[r²SCAN with half a core hole] InGaZnO4 in a low-density amorphous state at 5.53 g/cm³, O atom (neighbours Ga at 1.87 Å (which has 4 O), In at 2.15 Å (5 O), In at 2.19 Å (5 O); 2.86 Å from the defect) at an O vacancy (charge 0; the missing O was bonded to 3 In; nearest metals In at 1.8 Å, In at 2.3 Å, In at 2.3 Å, Ga at 3.6 Å and Zn at 3.6 Å), broadened by 1 eV, energy scale aligned to the experimental peak of ZnO (remark: such values missed their lab check; a learned potential made the glass): onset of the O K-edge absorption (where the cross-section reaches 0.25 Mb) = 530.64 eV, centroid of the O K-edge absorption (over 528 to 548 eV) = 538.36 eV, peak energy of the O K-edge absorption (1st of 2 peaks) = 533.6 eV, peak energy of the O K-edge absorption (2nd of 2 peaks) = 538.8 eV